Calculated properties

crystal & system & theory & remark & result \\
\hline
surface reaction SiH$_{3}$CH$_{3}$* → CH$_{3}$* + SiH$_{3}$* on tetragonal MoSi$_{2}$(110) (Mo/Si termination) & - & harmonic transition-state theory on rev-vdW-DF2 & this method missed its lab check on barriers & lg(k$_{fwd}$/s⁻¹) at 200 °C -0.1; lg(k$_{fwd}$/s⁻¹) at 300 °C 2.0; lg(k$_{fwd}$/s⁻¹) at 400 °C 3.5; lg(k$_{rev}$/s⁻¹) at 300 °C, site-normalised, unit coverages 7.5; log10 of the probability of reaction per surface impingement from the gas at 300 °C -2.0 \\
reaction Rh(acac)(cod)* + H* → Rh(cod)* + Hacac* on Rh(211) precovered with 11.2 H per nm² & 1.78 nm² cell, Hacac: acetylacetone (enol), acac: acetylacetonate, cod: 1,5-cyclooctadiene & harmonic transition-state theory on optB88-vdW//rev-vdW-DF2 & the same calculation in rev-vdW-DF2 missed its lab check on clean surfaces' barriers; the barrier may be too high, as the path starts above the reactants' lowest state; the barrier may be too low, as DFT didn't follow the whole path; DFT didn't follow the whole path; may be too fast, as any rise to the separated fragments isn't counted & log10(k$_{f}$/s⁻¹) at 200 °C, per site at unit coverages 1.7; log10(k$_{f}$/s⁻¹) at 300 °C, per site at unit coverages 3.7; log10(k$_{f}$/s⁻¹) at 400 °C, per site at unit coverages 5.1 \\
reaction Al(CH3)2Cl* → Al(CH3)2* + Cl* on Al-terminated γ-TiAl(110) precovered with 8.8 CH3 per nm² & A = 1.37 nm² & harmonic transition-state theory on RPBE//rev-vdW-DF2 & the surface itself rearranges; the layer rearranges into a lower form than its reference; an adsorbed state may be short-lived; the layer has a lower arrangement that the search missed; the barrier may be too high, as the path starts above the reactants' lowest state; the saddle has no imaginary mode on a rigid slab; counts from the reactant's rearranged layer; the top may be too high, as its layer is in a higher form than the reactant's; the search may have missed a lower arrangement of the layer; may include a further rebuilding of the surface; the layer is metastable; may be too fast, as any rise to the separated fragments isn't counted; the reactant is unbound in this method, so this means little & lg(k$_{fwd}$/s⁻¹) at 200 °C -2.8; lg(k$_{fwd}$/s⁻¹) at 300 °C 0.0; lg(k$_{fwd}$/s⁻¹) at 400 °C 1.9 \\
reaction TiCpCl3* → TiCl3* + (Cp)* on Al-terminated Al3Ti(110) precovered with 5.0 C2H5 per nm² & A = 1.4 nm² & harmonic transition-state theory on rev-vdW-DF2 & this method missed its lab check on clean surfaces' barriers; the program warned about an electronic state; the layer rearranges into a higher form than its reference, and a lower one may exist; a lower path, on which other bonds change too, may exist; may be too fast, as any rise to the separated fragments isn't counted & lg(k$_{fwd}$/s⁻¹) at 200 °C -25.6; lg(k$_{fwd}$/s⁻¹) at 300 °C -18.8; lg(k$_{fwd}$/s⁻¹) at 400 °C -13.9; log₁₀ of the reaction probability per gas-surface collision at 300 °C, without blocking by the layer -32.4 \\
step Ir(CH$_{2}$CHCH$_{2}$)(CO)$_{3}$* + O* → Ir(CO)$_{3}$* + CH$_{2}$CH(CH$_{2}$)O* on Ir(111) with a preadsorbed O coverage of 7.4 nm⁻² & A = 1.61 nm² & harmonic transition-state theory on rev-vdW-DF2 & this method missed its lab check on clean surfaces' barriers; a ligand is bound by another atom than usual; an adsorbed state may be short-lived; the barrier may be far too high, as the path may not begin at the reactant's lowest pose; a lower path, on which other bonds change too, may exist; the barrier may be too low, as DFT didn't follow the whole path; a lower path may have been missed; may be too fast, as any rise to the separated fragments isn't counted & log10(k$_{f}$/s⁻¹) at 200 °C, per site at unit coverages -15.5; log10(k$_{f}$/s⁻¹) at 300 °C, per site at unit coverages -10.2; log10(k$_{f}$/s⁻¹) at 400 °C, per site at unit coverages -6.5 \\
the reaction Si3H8* → SiH3SiH2* + SiH3* on Si-terminated tetragonal WSi2(112) precovered with 8.0 Cl per nm² & 1.24 nm² cell & harmonic transition-state theory on RPBE//rev-vdW-DF2 & the surface itself rearranges; the layer rearranges into a lower form than its reference; the layer has a lower arrangement that the search missed; counts from the reactant's rearranged layer; the top may be too high, as its layer is in a higher form than the reactant's; may include a further rebuilding of the surface; the reactant is unbound in this method, so this means little & lg(k$_{fwd}$/s⁻¹) at 200 °C -26.3; lg(k$_{fwd}$/s⁻¹) at 300 °C -19.9; lg(k$_{fwd}$/s⁻¹) at 400 °C -15.4 \\
the reaction MoCp(CO)2(NO)* → MoCp(CO)(NO)* + CO* on Mo(110) precovered with 9.1 NH per nm² & 1.75 nm² cell & harmonic transition-state theory on rev-vdW-DF2 & this method missed its lab check on clean surfaces' barriers; the layer has a lower arrangement that the search missed; the barrier may be too high, as the path starts above the reactants' lowest state; may be too fast, as any rise to the separated fragments isn't counted & lg(k$_{fwd}$/s⁻¹) at 200 °C -0.5; lg(k$_{fwd}$/s⁻¹) at 300 °C 2.0; lg(k$_{fwd}$/s⁻¹) at 400 °C 3.7; log₁₀ of the reaction probability per gas-surface collision at 300 °C, without blocking by the layer 0.0 \\
the reaction AlH3(N(CH3)3)* → AlH2(N(CH3)3)* + H* on Ru(0001) precovered with 11.8 F per nm² & 1.02 nm² cell & harmonic transition-state theory on optB88-vdW//rev-vdW-DF2 & the same calculation in rev-vdW-DF2 missed its lab check on clean surfaces' barriers; an adsorbed state may be short-lived; it may split as it lands; the saddle has no imaginary mode on a rigid slab; the saddle is mainly another motion than the bond's breaking; may be too fast, as any rise to the separated fragments isn't counted & lg(k$_{fwd}$/s⁻¹) at 200 °C 12.2; lg(k$_{fwd}$/s⁻¹) at 300 °C 12.2; lg(k$_{fwd}$/s⁻¹) at 400 °C 12.2 \\
dissociation of adsorbed SiF$_{4}$ into SiF$_{3}$* and F* on Si-terminated Mo$_{5}$Si$_{3}$(110) & - & harmonic transition-state theory on rev-vdW-DF2 & this method missed its lab check on barriers & lg(k$_{fwd}$/s⁻¹) at 200 °C 3.1; lg(k$_{fwd}$/s⁻¹) at 300 °C 4.6; lg(k$_{fwd}$/s⁻¹) at 400 °C 5.7; lg(k$_{rev}$/s⁻¹) at 300 °C, site-normalised, unit coverages 1.2; log10 of the probability of reaction per surface impingement from the gas at 300 °C -8.5 \\
reaction SiCl4* → SiCl3* + Cl* on Si-terminated IrSi(011) (axes b < a < c) precovered with 7.6 Cl per nm² & A = 1.57 nm² & harmonic transition-state theory on r²SCAN+rVV10//rev-vdW-DF2 & the same calculation in rev-vdW-DF2 missed its lab check on clean surfaces' barriers; the barrier may be too high, as the path starts above the reactants' lowest state; the layer rearranges into a higher form than its reference, and a lower one may exist; may be too fast, as any rise to the separated fragments isn't counted & lg(k$_{fwd}$/s⁻¹) at 200 °C -18.8; lg(k$_{fwd}$/s⁻¹) at 300 °C -13.4; lg(k$_{fwd}$/s⁻¹) at 400 °C -9.7; log₁₀ of the reaction probability per gas-surface collision at 300 °C, without blocking by the layer -26.4 \\
reaction Ru(C6H6)(chd)* → Ru(cyclo[CH2CHCHCHCHCH])(C6H6)* + H* on Al/Ru-terminated RuAl(110) & chd: 1,3-cyclohexadiene & harmonic transition-state theory on r²SCAN+rVV10//rev-vdW-DF2 & the same calculation in rev-vdW-DF2 missed its lab check on barriers; the barrier may be too low, as DFT didn't follow the whole path; the slab's lower magnetic state isn't used & lg(k$_{fwd}$/s⁻¹) at 200 °C 8.3; lg(k$_{fwd}$/s⁻¹) at 300 °C 9.0; lg(k$_{fwd}$/s⁻¹) at 400 °C 9.6; log10 of the probability of reaction per surface impingement from the gas at 300 °C 0.0 \\
reaction Ni(CH$_{2}$CHCH$_{2}$)$_{2}$* → Ni(CH$_{2}$CHCH$_{2}$)(CH$_{2}$CHCH)* + H* on Ni-terminated δ-Ni$_{2}$Si(100) (b < a < c) with 22.9 Ni per nm² preadsorbed & A = 1.05 nm² & harmonic transition-state theory on rev-vdW-DF2 & this method missed its lab check on clean surfaces' barriers; close to its periodic image, so may depend on the cell's size; an adsorbed state may be short-lived; the program warned about an electronic state; may be too fast, as any rise to the separated fragments isn't counted & lg(k$_{fwd}$/s⁻¹) at 200 °C 10.1; lg(k$_{fwd}$/s⁻¹) at 300 °C 10.5; lg(k$_{fwd}$/s⁻¹) at 400 °C 10.8 \\